{"formula": "Nb3TeIBr3Cl3", "sg": "P3m1", "xc": "r2SCAN+rVV10", "incompressibility [GPa]": 26}
{"formula": "BiCs2Sb", "sg": "P2_12_12_1, #19", "xc": "r²SCAN", "incompressibility [GPa]": 11}